Calculations on gaseous NiO(OH) (name: hydroxooxonickel) with B2GP-PLYP-D3(BJ)//ωB97X-D3(BJ) (remark: not checked against measurements; a ground state's spin is unsure) yield an AIE of 10.24 eV. With ωB97M-V//ωB97X-D3(BJ), we obtain for gaseous GeMe2(SMe) (name: (methanethiolato)dimethylgermanium) (remark: not checked against measurements) an AIE of 6.16 eV. Calculations on gaseous CF3CF2CF2OCH2 with ωB97M-V//ωB97X-D3(BJ) (remark: not checked against measurements) yield an AIE of 7.97 eV. With B2GP-PLYP-D3(BJ)//ωB97X-D3(BJ), we obtain for gaseous Ni(EtCp) (name: (ethylcyclopentadienyl)nickel) (remark: this method's mean absolute error is over its lab check's limit; a ground state's spin is unsure) an AIE of 7.18 eV. Calculations on gaseous (CH3)2CHNCH with ωB97M-V//ωB97X-D3(BJ) (remark: not checked against measurements) yield an AIE of 6.00 eV. Calculations on gaseous ZnEt(nBu) (name: butyl(ethyl)zinc) with r²SCAN-D4//ωB97X-D3(BJ) (remark: not checked against measurements) yield an AIE of 7.68 eV. Calculations on gaseous nBuNH2 (name: butylamine) with r²SCAN-D4//ωB97X-D3(BJ) yield an AIE of 8.21 eV. Calculations on gaseous RuMeF (name: fluoro(methyl)ruthenium) with B2GP-PLYP-D3(BJ)//ωB97X-D3(BJ) (remark: not checked against measurements) yield an AIE of 8.50 eV and an E(neutral) − E(anion) with both at the neutral equilibrium geometry of 1.73 eV. Calculations on gaseous RuCl2Br (name: bromodichlororuthenium) with B2GP-PLYP-D3(BJ)//ωB97X-D3(BJ) (remark: not checked against measurements; a ground state's spin is unsure) yield an AIE of 9.13 eV. With CCSD(T)//ωB97X-D3(BJ), we obtain for gaseous Ni(NH3) (name: amminenickel) (remark: not checked against measurements; a ground state's spin is unsure) an AIE of 5.76 eV and an electron affinity (adiabatic, anion in loosely held pieces) of 0.62 eV. With PBE0-D3(BJ)//ωB97X-D3(BJ), we obtain for gaseous IrCl (name: iridium monochloride) (remark: not checked against measurements) an AIE of 8.96 eV. With r²SCAN-D4//ωB97X-D3(BJ), we obtain for gaseous InCl3(PH3) (name: trichloro(phosphine)indium) (remark: not checked against measurements; DFT may falsely share the charge between the ion's pieces) an adiabatic ionisation energy (cation relaxes to weakly associated fragments) of 9.46 eV. With r²SCAN-D4//ωB97X-D3(BJ), we obtain for gaseous CHF2CHF2 (name: 1,1,2,2-tetrafluoroethane) an AIE of 11.04 eV. With PBE0-D3(BJ)//ωB97X-D3(BJ), we obtain for gaseous PCl2Br (name: bromodichlorophosphine) (remark: not checked against measurements) an AIE of 9.45 eV, an adiabatic electron affinity of 1.56 eV and an E(neutral) − E(anion) at the anion's equilibrium geometry of 3.73 eV. Calculations on gaseous SiH2FBr (name: bromofluorosilane) with r²SCAN-D4//ωB97X-D3(BJ) yield an AIE of 10.77 eV. With r²SCAN-D4//ωB97X-D3(BJ), we obtain for gaseous ZrCl (name: zirconium monochloride) (remark: not checked against measurements; a ground state's spin is unsure) an AIE of 6.67 eV, an E(neutral) − E(anion) with both at the neutral equilibrium geometry of 0.87 eV and an adiabatic electron affinity of 0.90 eV.